DFT results

| Formula | Case | Functional | Remark | Result |
|---|---|---|---|---|
| decomposition of adsorbed cyclo[C(CC)CCHCHCHCH] to adsorbed cyclo[CCCHCHCHCH] and adsorbed C2 on Mo(111) | - | rev-vdW-DF2 | - | r‡(C–C), breaking bond 2.02 Å; rigid-slab imaginary frequency at the first-order saddle point, given as a positive number 298 cm^-1; q_Bader(ads) at the TS -2.47 e; zero-point energy correction to the forward activation energy -0.07 eV |
| Si(100)-(2×1), with one NH2 and one H on each dimer, and every NH2 on the same side of the row | etch step (*Si)2(*SiH)Si(NH2) + HF(g) + H2O(g) → (*Si)2(*SiH)SiF + H2O(g) + NH3(g) (HF replacing NH2, with H2O as the proton's relay), 1.18 nm² cell | transition-state theory on rev-vdW-DF2//r2SCAN+rVV10 | r2SCAN+rVV10 missed its lab check on barriers | log10 k (k in s⁻¹, reaction from the adsorbed state, 25 °C) 6.1; log10 k (k in s⁻¹, reaction from the adsorbed state, 250 °C) 8.8; log10 k (k in s⁻¹, reaction from the adsorbed state, 600 °C) 10.3 |